Computed values

Calculations on CoPdNi4 [Cmmm, #65] (+2.25% biaxial strain in the (001) plane) with r2SCAN yield a total magnetic moment per atom of 0.89 Bohr magnetons per atom.

With r2SCAN, we obtain for RbK2TeH [P4/mmm] a me* of 0.46 m_e.

Calculations on V3Mo3Si2 [R32, #155] with HSEsol yield a calculated band gap of 0.00 eV.

With r2SCAN, we obtain for InSbTeO6 [P312, #149] a volume of 16.4 Å³ per atom.

With r2SCAN, we obtain for Ga3N2As [P3m1, #156] (-2% biaxial strain in the (10-10) plane) a density of states N(E) averaged over approximately EF ± 0.4 eV of 0.070 states/eV per atom, a total energy per atom referenced to zero strain of 9.706 meV atom⁻¹ and a ⟨σ∥⟩ (tension positive) of -5.433 GPa.

With AM05, we obtain for TaMoIr2 [Cmmm] (remark: doubtful: it includes the strain energy of another functional's geometry) a ΔHf of -0.44 eV per atom.

Calculations on Ti4NbCu3 [P4/mmm, #123] with MACE-MPA-0 (machine-learned potential) yield a volume of 15.3 Å³ per atom.

Calculations on BaTiRuAs2 [I-4m2] with PBEsol yield a basal-plane resistivity due to electron-phonon scattering at 300 K of 36.16 uOhm cm, a phonon contribution to the c-axis resistivity at 300 K of 158.3 uOhm cm, an EPC constant λ of 0.542 and an electron MFP at 300 K of 5.133 nm.

Calculations on Sr2Li2SSeF2 [P4mm, #99] with PBEsol yield a calculated smallest direct gap of 3.252 eV.

Calculations on W3Cu2 [I4/mmm, #139] with r2SCAN yield a softest optical mode frequency at q = 0 (negative if unstable) of 103.8 cm^-1.

With rVV10, we obtain for Ta2MoIr [Fm-3m, #225] (on the lattice of Ta2NbIr) a softest optical mode frequency at q = 0 (negative if unstable) of 123.4 cm^-1.

With PBEsol, we obtain for Ti3MoSi2 [P-3m1, #164] an incompressibility of 174 GPa.